Computed values

1. Tl<sub>2</sub>MoSCl<sub>5</sub> (I4mm, #107): r²SCAN+U+rVV10 magnitude of the Mo spin magnetic moment with spin-orbit coupling 0.97 Bohr magnetons, magnitude of the S spin magnetic moment with spin-orbit coupling 0.28 Bohr magnetons
2. Ti5Bi4 (I4/m): r²SCAN occupation n_3d per Ti atom 2.9, titanium 3d band centre (filled states only, Fermi level at zero) -1.49 eV, occupation n_6s per Bi atom 1.7, bismuth 6s band centre (filled states only, Fermi level at zero) -11.05 eV, occupation n_6p per Bi atom 3.7, bismuth 6p band centre (filled states only, Fermi level at zero) -2.66 eV
3. rubidium potassium lead bromide RbKPbBr<sub>4</sub> (I4mm, #107): r²SCAN+rVV10 conduction-band effective mass 0.33 m_0
4. Mg-Pd-Bi compound MgPd<sub>2</sub>Bi (P4/mmm, #123): r²SCAN V<sub>zz</sub> at the Mg nucleus 1.20 ×10²¹ V/m², asymmetry parameter of the electric field gradient at Mg 0.00, Mg NQCC (absolute value) 5.77 MHz, highest nuclear quadrupole resonance frequency of magnesium 1.73 MHz, V<sub>zz</sub> at the Pd nucleus -2.77 ×10²¹ V/m², asymmetry parameter of the electric field gradient at Pd 0.00